Calculated properties

W₂C in P-31m, ruthenium diffusion by exchange with a vacancy, at a W lattice site with a paired W vacancy, rich limits bounded by the pure elements or by spontaneously forming vacancies, no competing compounds included
functional: r²SCAN
remark: this method missed its lab check; diffusion in real samples may be far faster
activation energy of diffusion with equilibrium vacancies (W-rich): 4.02 eV
activation energy of diffusion with equilibrium vacancies (C-rich): 3.98 eV